First-principles data

- GaIn4As3Sb2 (Imm2): PET-OMat-S (machine-learned potential) (remark: without LO-TO splitting) highest phonon wavenumber at q = 0 (without LO–TO splitting) 160 cm⁻¹
- Cu2Pd6B (Fm-3m): MACE-MPA-0 (machine-learned potential) volume 14.1 Å³/atom
- PbCdSTe (R3m), +3% biaxial strain in the (0001) plane, other dimensions held: DFT-HSE06 average distance from each atom to its closest neighbor 3.014 angstrom, minimum distance from Cd to its nearest neighbors 2.907 angstrom, maximum distance from Cd to its first-shell neighbors 3.091 angstrom
- MnHgSSe (Cm): SevenNet-l3i5 (machine-learned potential) heat of formation -0.34 eV per atom
- Al5N3PAs (C222): DFT-PBEsol density of states within about 0.4 eV of the Fermi energy 0.056 states/eV per atom, total energy with respect to the Imm2-ordered phase -0.443 meV atom⁻¹
- weberite-type NbLa3O7 (Pnma): mBEEF (remark: doubtful: it includes the strain energy of another functional's geometry) heat of formation -3.64 eV per atom
- AlPGeS (P3m1): HLE16 calculated Eg 2.06 eV
- ZnRh2Np2 (P4/mbm): DFT-r2SCAN density of states within about 0.2 eV of the Fermi energy 1.383 states/eV per atom, degree of spin polarisation around EF 54.11 %, largest on-site spin moment 3.530 μB